orthorhombic perovskite LaTmO3, lanthanum interstitial (La_i) by r²SCAN with HSE06 band edges (remark: further charges may be stable) -> unpaired electrons (charge +3) 0.00, unpaired electrons (charge 0) 1, unpaired electrons (charge -1) 0.00